DFT results

| formula | symmetry | system | theory | remark | result | experiment |
|---|---|---|---|---|---|---|
| cubic Cu3 Sn1(111) | Pm-3m, no. 221 | 6.6 Å slab | r2SCAN+SOC | doubtful | density of states within about 0.2 eV of the Fermi level 0.303 states/eV per atom | - |
| PtIn2 | Fm-3m | Rh substituting for In, 1 in 16 | SCAN | doubtful | density of states within about 0.4 eV of the Fermi level 0.346 states/eV per atom | - |
| cubic Ba1 Ir2(001) | P4_332, no. 212 | 10.0 Å slab | LDA | - | work function 2.76 eV | - |
| Ruddlesden–Popper Sr3Ti2O7 | - | - | HSE06 | - | computed widest gap near the Fermi level 3.444 eV; computed gap between filled and empty levels 3.444 eV | band gap = 3.2 eV (layered perovskite) |
| Cd2HgS2Se | Cmc21 | - | SevenNet-l3i5 (machine-learned potential) | without LO-TO splitting | highest zone-center phonon frequency 258 cm⁻¹ | - |
| orthorhombic Au1 Ca4 N2 Sn1(110) | Amm2, no. 38 | 5.7 Å slab | PBEsol | - | surface energy 0.84 J/m² | - |
| monoclinic Ge4 S1 Se3 Sn4 Te4 | Cm, no. 8 | - | rev-vdW-DF2 | - | formation energy -0.26 eV per atom | - |
| rhombohedral KNbO3 | R3m | Y substituting for Nb, 1 in 7 | r2SCAN | - | substitution energy 3.20 eV | - |
| tetragonal Ru4 Ti5 W1 | P4/mmm, no. 123 | - | PBEsol | without LO-TO splitting | highest zone-center phonon frequency 366 cm⁻¹ | - |
| WNiSi | - | (001) film, about 10 Å thick (on the ordered crystal's own axes), with Mo for the outermost W | HSE06 | - | computed band gap 0.00 eV | - |
| orthorhombic In1 Te1 Tl1 | Cmc2_1, no. 36 | - | PBEsol | - | volume 32.4 Å³ per atom | - |
| CdGa2SnO6 | C2/c | - | r2SCAN | - | volume 13.8 Å³ per atom | - |